DFT results

According to vdW-DF-cx, Z phase (NbCrN) has a DOS within ~0.4 eV of EF of 0.389 states/eV per atom.
According to hybrid DFT (HSE06), Pb substituting for Fe in orthorhombic CoCrFeO4 (space group Imma, no. 74) (1/4 substitution) (remark: not the ground state) has a DOS within ~0.4 eV of EF of 0.007 states/eV per atom, a total magnetic moment per cell of 38 Bohr magnetons and a highest spin moment of any atom of 4.050 Bohr magnetons.
According to HISS, Pb substituting for Sn (site 3 of 4) in monoclinic La3Ru2Sn7 (space group P2/m, no. 10) (1/14 substitution) has a DOS within ~0.4 eV of EF of 0.464 states/eV per atom.
At the optB88-vdW level, Si substituting for Al in Heusler NbRu2Al (1/8 substitution) shows a DOS within ~0.4 eV of EF of 0.291 states/eV per atom.
At the rVV10 level, Sb substituting for Se in trigonal NbSn3S7Se (space group P3m1, no. 156) (1/4 substitution) shows a DOS within ~0.4 eV of EF of 0.228 states/eV per atom.
According to hybrid DFT (HSE06), Sn substituting for Ir in A15 V3Ir (1/8 substitution) has a DOS within ~0.4 eV of EF of 0.551 states/eV per atom.
At the OFR2 level, trigonal TaSi2 (space group P3_112, no. 151) shows a DOS within ~0.4 eV of EF of 0.295 states/eV per atom.
According to r2SCAN+rVV10, neutral interstitial Pt in hexagonal Y3PtAl3Ge2 (space group P-62m, no. 189) (periodic cell with 27 atoms) has a DOS within ~0.4 eV of EF of 0.352 states/eV per atom.
At the LAK level, a neutral Pt-on-S antisite (site 3 of 6) in Nb2Pt3S6Se4 (space group P3m1) (45-atom cell) shows a DOS within ~0.4 eV of EF of 0.351 states/eV per atom.
At the HSEsol level, a neutral Ag antisite on the Au site (next to 1 Ag and 7 In) in trigonal Au3Ag2In4 (space group P3m1, no. 156) (periodic cell with 36 atoms) shows a DOS within ~0.4 eV of EF of 0.304 states/eV per atom.
At the DFT-PBEsol level, hexagonal Cu6GaSn (space group P-6m2, no. 187) shows a DOS within ~0.4 eV of EF of 0.290 states/eV per atom.
According to DFT-PBEsol, orthorhombic Nb6ZrV2Cr3 (space group Cmmm, no. 65) has a DOS within ~0.4 eV of EF of 1.336 states/eV per atom, a Voigt–Reuss–Hill shear modulus of 15.28 GPa, an E_VRH of 44.59 GPa, a maximum phonon frequency at Γ (simulation cell) of 263.4 cm-1, a ΔE_mix vs. P4/mmm Nb2VCr and P4/mmm Nb2ZrCr of 38.69 meV/atom and a Poisson's ratio from the Hill-averaged bulk and shear moduli of 0.459.
According to DFT-PBEsol, Mg substituting for In (4-fold site) in cubic Ni3In7 (space group Im-3m, no. 229) (1/28 substitution) has a DOS within ~0.4 eV of EF of 0.319 states/eV per atom.
According to DFT (LDA), orthorhombic Mn3ReAl2 (space group Amm2, no. 38) has a DOS within ~0.4 eV of EF of 0.704 states/eV per atom.
At the DFT (r2SCAN) level, Be substituting for Ru in cubic RuO2 (space group Pa-3, no. 205) (1/8 substitution) shows a DOS within ~0.4 eV of EF of 0.514 states/eV per atom.
According to DFT (r2SCAN), Lu substituting for Zr (site 2 of 2) in Zr2Nb2WC5 (space group Cm) (1 in 6) has a DOS within ~0.4 eV of EF of 0.291 states/eV per atom.
According to mBEEF, Ni substituting for Cu in HfCu4Al (space group F-43m) (1 in 16) has a DOS within ~0.4 eV of EF of 0.381 states/eV per atom.
According to DFT (r2SCAN), Ga substituting for Si in Zr3Pd4Ge2Si2 (space group C2/m) (1 in 6) has a DOS within ~0.4 eV of EF of 0.355 states/eV per atom.
According to DFT-PBEsol, trigonal Ti9VSi6 (space group P312, no. 149) has a DOS within ~0.4 eV of EF of 0.693 states/eV per atom.
According to OFR2, Hf substituting for Ti (8-fold site) in orthorhombic Ti6MoCo5 (space group Immm, no. 71) (1/12 substitution) has a DOS within ~0.4 eV of EF of 0.675 states/eV per atom, a degree of spin polarisation around EF of 41.65 %, a total magnetic moment per cell of 5.97 Bohr magnetons and a highest spin moment of any atom of 0.982 Bohr magnetons.
At the r2SCAN+SOC level, a neutral Nb-on-Mo antisite in NbWMoS6 (space group P3m1) (36-atom cell) shows a DOS within ~0.4 eV of EF of 0.338 states/eV per atom.
According to HSE12s, neutral B at an interstitial site in hexagonal Ni6InSn (space group P-6m2, no. 187) (periodic cell with 24 atoms) has a DOS within ~0.4 eV of EF of 0.364 states/eV per atom.
At the MS-PBEl level, orthorhombic NbV4B6 (space group Cmmm, no. 65) shows a DOS within ~0.4 eV of EF of 0.340 states/eV per atom.
According to WC, In substituting for Pd (site 1 of 5) in NbPd14Zn (space group P4/mmm) (1 in 28) (remark: doubtful: the average over energy may be far from the value at the Fermi level itself, and can even change the other way) has a DOS within ~0.4 eV of EF of 0.970 states/eV per atom.